r2SCAN+D3(BJ) predicts that a trigonal Al₇Zn₂(101̄0) slab (P3̄1m, trigonal) (8.5 Å thick) has a density of states within about 0.2 eV of the Fermi energy of 0.301 states/eV per atom. PBEsol gives a hafnium-for-lanthanum substitution in trigonal CaF₆LaNa (P3, trigonal) (site fraction 1/6) a computed largest gap near E_F of 7.221 eV and a computed HOMO-LUMO energy gap ΔE_HL of 0.000 eV. PBEsol gives neutral nickel on the iron site in orthorhombic Fe₂Ni₃Pt₃ (Pmmm, orthorhombic) (32-atom simulation cell, with respect to the elemental phases) an E_form of 0.31 eV. LDA predicts that an orthorhombic InZn₃(110) slab (Cmcm, orthorhombic) (9.7 Å thick) has a work function Φ of 4.25 eV. LDA gives hexagonal NaPRb₂ (P6₃/mmc, hexagonal) a computed HOMO-LUMO energy gap ΔE_HL of 0.160 eV and a computed largest gap near E_F of 0.218 eV. vdW-DF gives a hafnium-for-bismuth substitution in tetragonal BiO₂Y₂ (I4/mmm, tetragonal) (site fraction 1/5) a density of states within about 0.4 eV of the Fermi energy of 0.226 states/eV per atom. AK13 predicts that a copper-for-titanium substitution in ilmenite MgO₃Ti (25% Cu-doped) has a total spin magnetic moment of the cell of 1 μB and a largest local spin magnetic moment μ_spin of 0.454 μB. r2SCAN gives a neutral selenium interstitial in rhombohedral S₇SeSn₃Ti (R3m, rhombohedral) (24-atom simulation cell, with respect to the elemental phases) an E_form of 1.67 eV. PBEsol predicts that a rhodium-for-nickel substitution in rhombohedral BaCo₃NiO₈ (R3̄m, rhombohedral) (site fraction 1/4) has a total spin magnetic moment of the cell of 5 μB and a largest local spin magnetic moment μ_spin of 0.360 μB. TASK predicts that Cs2Li2TiTe4 (P2) has a computed band-gap energy of 1.85 eV. PBEsol predicts that a neutral radium interstitial in trigonal MnO₆RaTe (P312, trigonal) (27-atom supercell) has a total spin magnetic moment of the cell of 7.03 μB and a largest local spin magnetic moment μ_spin of 2.185 μB. MS-B86bl gives an orthorhombic O₂Pb(100) slab (Pnma, orthorhombic) (4.1 Å thick) an electron affinity of 6.58 eV. HISS predicts that a monoclinic F₆InTiTl(010) slab (Cm, monoclinic) (9.1 Å thick) has a computed minimum vertical band gap of 4.021 eV. r2SCAN predicts that an arsenic-for-selenium substitution (3-fold site) in monoclinic ClHfSe₂Tl (P2₁/m, monoclinic) (site fraction 1/16) has a lattice parameter a of 8.667 Å, a b of 3.856 Å, a c-axis lattice parameter of 8.950 Å, an avg. dopant–NN distance (3 neighbors) of 2.694 Å and a relative variation of the volume per atom of -0.473 %. r2SCAN+rVV10 gives a lead-for-indium substitution in tetragonal AgInTe₄Zn₂ (I4̄2m, tetragonal) (site fraction 1/4) (remark: doubtful: it includes the strain energy of another functional's geometry) an energy of substitution of 1.17 eV. PBEsol gives a tetragonal AgGe₂Hf(101) slab (P4/nmm, tetragonal) (10.7 Å thick) a surface energy γ of 1.64 J/m².